According to r2SCAN+rVV10, C8H10CuNS (R3) has a shear modulus G of 5.6 GPa, a modulus of elasticity in tension of 14.5 GPa, a Poisson's ratio (μ) of 0.30, a D_calc of 1.75 g/cm^3, a bulk modulus under hydrostatic loading of 12.0 GPa and a universal anisotropy factor AU of 1.1.
At the DFT (r2SCAN) level, AgZnPS4 (Pna21) shows a shear modulus G of 21.5 GPa, a modulus of elasticity in tension of 55.1 GPa, a Poisson's ratio (μ) of 0.28, a D_calc of 3.77 g/cm^3, a bulk modulus under hydrostatic loading of 41.2 GPa and a universal anisotropy factor AU of 0.21. Measurements on AgZnPS4 (Pna21) find a density of 3.829 g/cm³ (orthorhombic, calculated from X-ray cell).